We ran HSE06+D3(BJ) on W3VSe8 (space group P-6m2) (-0.8% biaxial strain in the (10-10) plane) and found that its magnetization M is 0.08 μB/atom.

We ran LDA on Fe₇Ti₂ (space group Fmmm) and found that its magnetization M is 1.07 μB/atom.

When BaMnSb2O8 (space group C2/m) (on the lattice of BaMnAs2O8) is calculated with PBEsol, the magnetization M is 0.25 μB/atom.

When GaMn₆Pb₅Zr (space group P-6m2) is calculated with optB88-vdW (remark: not the ground state), the magnetization M is 1.37 μB/atom.

When As₃CrS₂Se₆ (space group C2/m) is calculated with rev-vdW-DF2, the magnetization M is 0.12 μB/atom.

We ran TM on TiAgF6 (space group P-1) and found that its magnetization M is 0.12 μB/atom.

We ran r2SCAN on GaGd₂GeNi₈ (space group Immm) and found that its magnetization M is 1.18 μB/atom.

When FeSi (space group P63/mmc) (started as wurtzite) is calculated with r2SCAN, the magnetization M is 0.94 μB/atom. When FeSi (phase not stated) is measured, the saturation moment per atom is 0.1 μB (5 K, disordered alloy, per Fe atom, magnetisation measurements).

We ran AM05 on MnSb₂Ti (space group P-3m1) (using the MnHfSb₂ cell parameters) and found that its magnetization M is 1.03 μB/atom.

When Ni₇Si (space group P-6m2) is calculated with r2SCAN, the magnetization M is 0.46 μB/atom.

We ran PBEsol on Al₃GaMn₃O₁₂Y (space group R-3) (magnetic ordering: UUD) and found that its magnetization M is 0.20 μB/atom.

We ran WC on Np₃Tl (space group Pm-3m) and found that its magnetization M is 3.03 μB/atom.

We ran LAK on Heusler AlCo₂Ti (remark: doubtful) and found that its magnetization M is 0.25 μB/atom. As measured, it has a saturation moment per atom of 0.175 μB (L2_1).

When Ge₄La₂Mn₃Zn (space group P-4m2) is calculated with r2SCAN, the magnetization M is 1.04 μB/atom.

We ran LDA on CrCsS₇Sb₂ (space group C2) (parallel spin alignment) (remark: doubtful: the cell isn't fully relaxed) and found that its magnetization M is 0.27 μB/atom.

When Co6PtNi (space group Pmm2) is calculated with LDA (VWN), the magnetization M is 1.34 μB/atom.

We ran r2SCAN+rVV10 on CrI₆Mn₂ (space group C2/m) (biaxially strained by -0.5% in the (001) plane) and found that its magnetization M is 1.56 μB/atom.

When CoRhZr₂ (space group R-3m) is calculated with PBEsol, the magnetization M is 0.00 μB/atom.

We ran PBEsol on Mg5CuNi2O8 (space group P4/mmm) and found that its magnetization M is 0.12 μB/atom.

We ran r2SCAN on Pd₃V (space group Pm-3m) and found that its magnetization M is 0.35 μB/atom.

We ran rMGGAC on AlFe₃Pt₄ (space group Pmmm) and found that its magnetization M is 1.32 μB/atom.

When BaMn₄P₄Y (space group P4/mmm) (pressure: 1.5 GPa) is calculated with PBEsol+SOC, the magnetization M is 0.53 μB/atom.

When Fe₃Ni₁₂Pd (space group P4/mmm) (sheared by +3% between the [001] and [110] axes) is calculated with r2SCAN, the magnetization M is 1.10 μB/atom.

We ran WC on SrCoPdO6 (space group P-31m) (+2% uniaxial strain along [0001]) (remark: doubtful: a missing or small moment may come from starting with too little spin, or none) and found that its magnetization M is 0.22 μB/atom.